Computed values

Formula; Space group; System; Method; Remark; Result
Zr₂SeTe₃; Pm; sheet, 1 ML; HSE06+D3(BJ); doubtful: it includes the strain energy of another functional's geometry; formation enthalpy -0.96 eV/atom
HfZr₄CN₄; Imm2; -; PET-OMAD-S (machine-learned potential); -; volume per atom 11.9 A^3/atom
La-Pt-Cu compound La₃PtCu; C2/m; (0 1 0) surface, film 8.1 angstroms in thickness; PBEsol; -; WF 3.00 eV
RhNiP; P-62m; (10-10) surface, 5.1 Å film; optB88-vdW; -; WF 4.96 eV